Calculated properties

Task: estimate the r²SCAN result for Zr3Sn (No. 123) (no spin).
Answer: formation energy from the elements -0.36 eV per atom

Q: What does r2SCAN+U give for NaFeO3 (No. 74)?
A: The largest local moment is 3.16 μB, the magnetization is 1.00 T, the magnitude of the spin polarization at the Fermi level is 51 % and the FM stabilisation energy against the most favourable competing order is 94 meV per magnetic atom.

Task: estimate the r2SCAN+rVV10 result for TbLu3Br6 (No. 10) (remark: 4f levels left out).
Answer: computed bandgap 0.89 eV

Task: estimate the HSEsol result for Cd15Zn16AlPTe31 (Cm).
Answer: computed bandgap 1.79 eV